First-principles data

We ran r²SCAN+rVV10 on a single Cu adatom on Al(111) with W in a quarter of its top layer (remark: the added element's arrangement is assumed) and found that its distance to the nearest Al atom (at the easiest hop's saddle) is 2.33 Å, its height above the clean surface's outermost atom (at the easiest hop's saddle) is 1.64 Å and its magnitude of its Hirshfeld spin moment (at the easiest hop's saddle) is 0.00 μB.